Computed values

scalar-relativistic LDA predicts that the oxygen–rubidium neutral-atom pair in isolation (lowest electronic state found, head-on collision, by centre-of-mass energy) (remark: not checked against measurements) has a distance of closest approach at 1 eV of 1.486 Å, a distance of closest approach at 3 eV of 1.406 Å, a distance of closest approach at 10 eV of 1.245 Å, a distance of closest approach at 30 eV of 1.058 Å, a distance of closest approach at 100 eV of 0.841 Å and a distance of closest approach at 300 eV of 0.637 Å. a mean-field microkinetic model on r2SCAN+rVV10//rev-vdW-DF2 (worse than guessing on published processes) predicts that thermal atomic layer deposition of CoSi2 from sequential pulses of Co(acac)2, SiCl4 and H2 on the Si-terminated CoSi2(111) surface (doses: 10 Pa for 2 s then 100 Pa for 10 s then 100 Pa for 10 s, with 5 s purges, acac: acetylacetonate) (remark: this model missed its lab check; growth from the precursor alone may be false; the model has no sink for the precursor's carbon, so any that stays limits growth; the precursor may be bound too weakly, as this method favours another spin; saturation is unsure, as dense layers rebuild the surface; no growth of CoSi2, with solid SiO2 favoured; that may be false, as this functional puts deposition too far uphill) has a net growth per cycle (GPC) of Co at 100 °C of 0.00 atoms/nm² and a net growth per cycle (GPC) of Si at 100 °C of 0.00 atoms/nm². ωB97M(2)//PBE0-D3(BJ) gives the gas-phase reaction TeClBr → TeCl + Br (remark: spin-orbit coupling is treated only roughly) a bond-breaking enthalpy at 298 K of 202.7 kJ/mol. harmonic transition-state theory on rev-vdW-DF2 predicts that *Mo(CO)2 → *Mo(CO) + *CO on β-Mo2N(001) (Mo/N-terminated) (remark: this method missed its lab check on barriers; the saddle has no imaginary mode on a rigid slab) has a log10(k_rev/s⁻¹) at 300 °C, per site at unit coverages of 11.0. PBEsol on r2SCAN+rVV10 geometries predicts that an antipolar Pbca HfO2 (011) slab in vacuum (8 cation layers) (indexed on a 10.0 × 5.2 × 5.0 Å cell, with 3 H2O taken up on each face per 72 Å² cell) (remark: not checked against measurements) has an E_form from bulk monoclinic P21/c and free molecular H2O at 0 K of 184.6 meV per cation and a parent-crystal ΔE vs. bulk monoclinic (P21/c) of 42.3 meV per cation. LDA predicts that TiO2 (rutile phase, 8-f.u. supercell, 1 Ti replaced with Ge) ((110) film clamped to the lattice of IrO2, space group Cm, the ideal rutile cell's axes a ≤ b, single domain at 0 K and fixed strain) (remark: the same calculation in r2SCAN+rVV10 missed its lab check; for one orientation of the dopants; seems to include a switch that may be irreversible; the cell is polar, so this may be a frozen ferroelectric's response; r2SCAN+rVV10 missed a lab check of how strain shifts anatase's soft mode; undoped rutile TiO2 comes out much too soft) has an out-of-plane polarization change ΔP⊥ under a field of 1 MV/cm applied in the softer sense of 21.52 μC/cm² and an out-of-plane Wst at 1 MV/cm (softer field polarity) of 4.78 J/cm³. HSE06 on r2SCAN+rVV10 geometries gives a van der Waals stack of 5 MoS2 sheets in the order AbA, BaB, AcA, BaB, AbA (sites lettered from the bottom, anions in capitals) (remark: not checked against measurements) a VBM at Γ relative to the vacuum level above of -5.735 eV, a fraction of the VBM state localized on layer 1 from the bottom of 4 %, a fraction of the VBM state localized on layer 2 from the bottom of 24 %, a fraction of the VBM state localized on layer 3 from the bottom of 44 %, a fraction of the VBM state localized on layer 4 from the bottom of 24 % and a fraction of the VBM state localized on layer 5 from the bottom of 4 %. ωB97M-V//ωB97X-D3(BJ) gives the gas-phase silylation Ru(dmpd)2 + SiH4 → Ru(SiH3)(dmpd) + Hdmpd (Hdmpd: 2,4-dimethyl-1,3-pentadiene, dmpd: 2,4-dimethylpentadienyl) an Eckart tunneling coefficient of the highest-lying transition state at 100 °C of 1, an Eckart tunneling coefficient of the highest-lying transition state at 200 °C of 1, an Eckart tunneling coefficient of the highest-lying transition state at 300 °C of 1 and an Eckart tunneling coefficient of the highest-lying transition state at 400 °C of 1.